HSE06 run on trigonal ordered In₀.₅Al₀.₅As₀.₅Sb₀.₅(11-20) surface (P3m1), t_film = 6.5 Å finished: average nearest-neighbor distance = 2.574 angstrom, separation of the film's two opposite outermost atomic planes = 5.176 angstrom, shortest interatomic distance = 2.413 angstrom
r2SCAN run on rhombohedral Li1 Lu1 Te2(11-20) surface (R-3m), t_film = 6.3 Å finished: E_surf = 0.74 J m⁻²
LDA run on monoclinic In6 S2 Se3 Te1 (Cm), free-standing 2D crystal, 1 monolayer finished: calculated lowest direct bandgap = 1.415 eV
HSE06@PBE run on hexagonal Mg1 Pb1 S1 Se1 (P-6m2) finished: calculated band-gap energy = 1.17 eV
TM run on α-Zn₃V₂O₈ (remark: doubtful: it includes the strain energy of another functional's geometry) finished: enthalpy of formation = -1.96 eV per atom
SevenNet-l3i5 (machine-learned potential) run on rhombohedral Al1 Ga1 In4 N6 (R3), neutral Vac_{N} (next to 1 Ga and 3 In), 24-atom supercell, referenced to the pure elements finished: formation energy = 1.79 eV
AM05 run on tetragonal Mg1 Si1 Te4 Tl2 (I-42m), neutral Vac_{Te}, 32-atom supercell finished: calculated largest energy gap near the Fermi level = 0.462 eV, calculated electronic gap between occupied and empty levels = 0.462 eV
PBEsol run on orthorhombic Li1 Lu1 Rh1 Sb1 (Imm2) finished: volume per atom = 17.0 Å^3/atom